| formula | case | theory | remark | result |
|---|---|---|---|---|
| CI + I⁻ channel of DEA to gaseous CI2 | - | r2SCAN-D4//ωB97X-D3(BJ) | not checked against measurements | E_th (thermochemical, 0 K) -0.86 eV |
| e + AlCl(NCO) → Cl + Al(NCO)+ + 2e (dissociative ionization, gas phase) | - | ωB97M-V//ωB97X-D3(BJ) | not checked against measurements | E_th (thermochemical, 0 K) 12.10 eV |
| fluorine–krypton neutral-atom pair in isolation | lowest electronic state found, head-on collision, by centre-of-mass energy | scalar-relativistic MP2 | not checked against measurements | minimum approach distance at an energy of 1 eV 1.872 Å; minimum approach distance at an energy of 3 eV 1.617 Å; minimum approach distance at an energy of 10 eV 1.346 Å; minimum approach distance at an energy of 30 eV 1.100 Å; minimum approach distance at an energy of 100 eV 0.861 Å; minimum approach distance at an energy of 300 eV 0.654 Å |
| glassy InGaZnO4 | O atom (bonded to 1 Ga and 2 Zn; to 1 Ga and 3 Zn without the defect; 3.63 Å from the defect) at interstitial H (charge -1; as a hydroxyl; nearest metals In at 2.5 Å, Ga at 2.6 Å, Ga at 2.7 Å, In at 2.8 Å and Ga at 2.9 Å) | HSE06 on r2SCAN geometries | such values missed their lab check; a learned potential made the glass; metals trap two of the electrons, and in HSE06 such forms are almost never as stable as charge +1 | ¹⁷O quadrupolar coupling constant C_Q 4.98 MHz |
| elementary step CH2CHCH2* + O* → CH2CCH2* + OH* on Mo(321) | - | optB88-vdW//rev-vdW-DF2 | not checked against measurements | Δ_rE for separately adsorbed species 0.81 eV |
| unsupported 8-cation-layer Hf0.5Zr0.5O2 (110) slab cleaved from the monoclinic P21/c phase | Hf and Zr in alternate planes, 1×2 cell, bare | r2SCAN+rVV10 | not checked against measurements | cation interlayer distance d_7,8, counted from the higher-vacuum-level face 1.267 Å |
| MeSH adsorbed on bare Ir(111) | coverage 0.98 per nm², intact | RPBE | the same calculation in r2SCAN+rVV10 missed its lab check | adsorption energy, negative when adsorption is favourable -0.68 eV |
| amorphous In-Ga-Zn-O (In:Ga:Zn = 1:2:1) | O atom (bonded to 2 Ga and 1 Zn; 3.83 Å from the defect) at an O vacancy holding one H (charge -1; as H on metal; the missing O was bonded to 1 In, 1 Ga and 1 Zn; nearest metals In at 2.0 Å, Zn at 2.1 Å, Ga at 2.6 Å, Ga at 3.2 Å and Zn at 3.5 Å) | LAK on r2SCAN geometries | such values missed their lab check; a learned potential made the glass; metals trap two of the electrons, and in HSE06 such forms are almost never as stable as charge +1; includes a lasting rearrangement of the glass | ¹⁷O quadrupolar coupling constant C_Q 5.13 MHz |
| Cu_W in W(100) (site depth 3.1 Å) | - | BEEF-vdW on rescaled rev-vdW-DF2 geometries | the same calculation in rev-vdW-DF2 missed its lab check on pure metals | substitutional energy of Cu at the W site (μ_Cu and μ_W from the pure solids) 1.58 eV; seg. energy (ref. like site at depth 4.6 Å, negative favors this site) -0.11 eV |
| t-phase (P42/nmc) ZrO2 with Gd and Ga dopants on 3.12% and 3.12% of the cation sites and compensating vacancies on 1.56% of the O sublattice | stress-free, one quasi-random Zr30GdGaO63 cell | HSE06 on r2SCAN+rVV10 geometries | not checked against measurements; 4f levels left out | calculated energy gap (counting any defect levels) 5.65 eV |
| a-MoO3 surface (4.1 OH nm⁻²) representing the native oxide of molybdenum | reaction Mo(NMe2)4 → Mo(NMe2)3* + NMe2* (with one of the surface's O pulled off it and onto the Mo; Mo(NMe2)4 = tetrakis(dimethylamido)molybdenum), 1.46 nm² cell | r2SCAN+rVV10 | this method missed its lab check on barriers; from a constrained structure, not a true saddle; its electronic state is in doubt; one patch of a glass that a learned potential made | E_TS − E_IS, with the adsorbed state as initial state (IS) 2.03 eV; ΔE‡ relative to the separated reactants -1.53 eV |
| gas-phase dissociative ionization e⁻ + Ta(O)H(OiPr)2 → Ta(O)H(OiPr)⁺ + OiPr + 2 e⁻ | - | r2SCAN-D4//ωB97X-D3(BJ) | not checked against measurements | E_th (thermochemical, 0 K) 12.54 eV |